Simulation summary

crystal	symmetry	theory	result
Ca₂MnSbO₆	P1̄, no. 2	r2SCAN+U	E_above_hull 1 meV/atom; density ρ 5.00 g/cm3; formation energy with SOC -2.538 eV/atom
Y2Sb2O	C2/m	r2SCAN+rVV10	mean Bader basin volume V_Bader of Y 15.3 Å3; mean Bader basin volume V_Bader of Sb 39.1 Å3; mean Bader basin volume V_Bader of O 13.8 Å3